Computed values

At the r²SCAN level, an O atom (bonded to 2 In and 2 Zn; 3.30 Å from the defect) at interstitial H (charge +1; as a hydroxyl; nearest metals In at 2.5 Å, Zn at 2.5 Å, Zn at 2.5 Å, Ga at 2.8 Å and Zn at 3.1 Å) in a-InGaZnO4 (remark: such values missed their lab check; a learned potential made the glass) shows a C_Q(¹⁷O) of 3.18 MHz and a quadrupolar asymmetry parameter ηQ of 0.81.
According to rev-vdW-DF2, SiH3Cl adsorbed at Co/Si-terminated CoSi(100) with 0.6 nm⁻² of pre-adsorbed iPr-dad (1.56 nm² cell, iPr-dad: 1,4-diisopropyl-1,4-diazabutadiene) (remark: it may split as it lands) has a shortest Si–Co bond length between adsorbate and surface of 2.23 Å, a shortest H–Co bond length between adsorbate and surface of 1.53 Å, a shortest Cl–Co bond length between adsorbate and surface of 2.36 Å, a largest Si-H bond length inside the adsorbate of 1.85 Å and a Si-Cl bond length of the adsorbed species of 2.30 Å.
According to PBEsol, a 6-atom Rh cluster on hydroxylated monoclinic HfO2(-111), with 2.3 terminal OH and 2.3 bridging OH per nm² (lowest form found, unreacted with the surface) (remark: the same calculation in r2SCAN+rVV10 missed its lab check; a cluster reacted with the surface in this method) has an energy per atom relative to the bulk metal of 2.18 eV and a cohesive energy per atom of the adsorbed cluster, including its bonding to the surface, vs. free atoms (positive = bound) of 4.50 eV.
At the optB88-vdW//rev-vdW-DF2 level, the step CHC* → C2* + H* on Si-precovered CsCl-type RuSi(110) (Ru/Si termination, 14.4 Si nm⁻²) (periodic surface cell of 0.97 square nanometres) (remark: the same calculation in rev-vdW-DF2 missed its lab check on clean surfaces' barriers; the barrier may be too high, as the path starts above the reactants' lowest state; the surface itself rearranges) shows a transition-state destabilization relative to the clean surface, both energies referenced to the gas (positive = less stable) of 0.22 eV.
According to HSE06 on r2SCAN geometries, an interstitial Pt in OSG (SiCOH) (a quarter of bridging linkages CH2) (EF − E_VBM = Eg/2) (remark: not checked against measurements; the glass is a bond-switching model) has a minimum-energy charge state q of 0.00 e.
At the HSE06 level, a Ge vacancy near the interface of SiO2 on relaxed Si0.25Ge0.75(001) (9.0 Å into the Si0.25Ge0.75 from interface 2, at a site bonded to 3 Ge + 1 Si) (remark: one site in one model; one charge is only metastable; not converged with the cell's size; this method missed its lab check) shows a defect transition level above the valence band of Si0.25Ge0.75 for charge -3 → -4, without lattice relaxation after the transition of 1.36 eV, a reorganisation energy released in charge state -4 after vertical charge transition from -3 of 0.17 eV, a defect transition level above the valence band of Si0.25Ge0.75 for charge -4 → -3, without lattice relaxation after the transition of 1.10 eV, a reorganisation energy released in charge state -3 after vertical charge transition from -4 of 0.10 eV and a configuration coordinate displacement ΔQ for the -3/-4 transition of 2.5 amu^½ Å.
At the HSE06 on r2SCAN geometries level, an O atom (bonded to 4 Zn at 1.95 to 2.00 Å) in amorphous gallium-zinc oxide (1:2 Ga:Zn) (defect-free, melt-quenched sample 6) (remark: such values missed their lab check; a learned potential made the glass) shows a C_Q(¹⁷O) of -0.91 MHz.
At the r²SCAN level, a B-on-Si substitution next to a La-on-Hf substitution in zircon-type hafnium silicate (charge 0, Cs symmetry, atom: the defect's B, with 4 O as neighbours) shows an on-site force constant along the stiffest axis (all other atoms fixed) of 43.4 eV/Å², a second-largest eigenvalue of the single-atom Hessian (all other atoms frozen) of 38.8 eV/Å² and a minimum principal value of the onsite force-constant tensor Φii (all other atoms clamped) of 11.0 eV/Å².